Simulation summary

According to LDA, IrPt₃ (Pm3̄m) (remark: doubtful: it includes the strain energy of another functional's geometry) has a formation enthalpy of 0.08 eV/atom.
According to MACE-MPA-0 (machine-learned potential), NbRhCo2 (P4/mmm) has a formation enthalpy of -0.26 eV/atom.
According to LDA, C₂SiW (P3m1) has a formation enthalpy of 0.30 eV/atom.
According to PBEsol, AuCu3-type LaTl₃ has a formation enthalpy of -0.40 eV/atom. In experiments on LaTl3 (Pm-3m), the formation enthalpy is -43.27 kcal/mol (AuCu3 type, 298 K, DTA).
At the PET-OMat-S (machine-learned potential) level, hexagonal rhenium diboride (P6₃/mmc) shows a formation enthalpy of -0.42 eV/atom.
According to r²SCAN, ordered Hf₀.₅Ti₁.₅N (Amm2) has a formation enthalpy of -1.41 eV/atom.
At the PBEsol level, LiNa₂ (I4/mcm) shows a formation enthalpy of 0.05 eV/atom.
According to PBEsol, beryllium molybdate (BeMoO₄) (I4̄) has a formation enthalpy of -2.27 eV/atom.
At the PBEsol level, B₆ScZr₂ (R3̄m) shows a formation enthalpy of -1.03 eV/atom.
At the PBEsol level, cristobalite-type BAsO4 (I-4) shows a formation enthalpy of -1.68 eV/atom.
According to PBEsol, CdGeLu (P6₃mc) has a formation enthalpy of -0.40 eV/atom.
At the PET-OMat-S (machine-learned potential) level, NiRu (P3̄m1) shows a formation enthalpy of 0.11 eV/atom.
According to PBE, AlB2-type tantalum diboride has a formation enthalpy of -0.65 eV/atom. When TaB2 (P6/mmm) is measured, the formation enthalpy is -209.2 kJ/mol (298 K).
At the PET-OMat-S (machine-learned potential) level, ZrTaCN (P3m1) shows a formation enthalpy of -1.11 eV/atom.
According to PET-OMAD-S (machine-learned potential), NbRu₃Ta₂ (P4/mmm) has a formation enthalpy of -0.27 eV/atom.
At the r²SCAN level, strontium digallide (SrGa₂) (P6/mmm) shows a formation enthalpy of -0.60 eV/atom.